Calculated properties

Ta (tantalum) in Im-3m, diffusion of interstitial Fe | PBEsol on r2SCAN geometries (remark: not checked against measurements; activation energies built on it missed their lab check) | migration barrier (in all three dimensions) 0.11 eV
TaSi2 (tantalum disilicide) in P6222, diffusion of interstitial Rh | PBEsol on r2SCAN geometries (remark: not checked against measurements) | migration barrier (along [100]) 1.86 eV | migration barrier (in all three dimensions) 2.24 eV | solution energy at the highest saddle (against bulk Rh) 4.15 eV